Simulation summary

| compound | system | theory | remark | thermodynamically stable charge state with E_F at the valence band maximum of amorphous Al2O3 [e] | equilibrium charge state at E_F = E_C in a-Al2O3 [e] |
|---|---|---|---|---|---|
| near-interfacial H_i defect in an a-Al2O3/a-SiO2 stack | 1.5 Å from interface 1 in a-Al2O3, bonded to 1 O for q = +1 and to 2 Al for q = -1 | HSE06 | one site in one model; shallow levels aren't counted; its depth differs with its charge | 1 | -1 |